Calculated properties

monoclinic ordered GeS0.25Se0.5Te0.25 (Pm, monoclinic) ([010], [100] shear strain component = +4.5%) was studied in rev-vdW-DF2, where its calculated band gap equals 0.4 eV. Pt8Zr (I4/mmm) was studied in PBEsol, where its volume equals 15 Å³ per atom. Within PBEsol0, trigonal Zr2HfS2Se4 (P3m1, trigonal) (biaxially strained by -1.5% in the (0001) plane) is found to have a calculated smallest direct gap of 2.275 eV and a median energy of the optical transitions of 5.255 eV. Within r²SCAN, hexagonal MoNi7 (P-6m2, hexagonal) (biaxially strained by +0.5% in the (0001) plane) is found to have a volume of 11 Å³ per atom.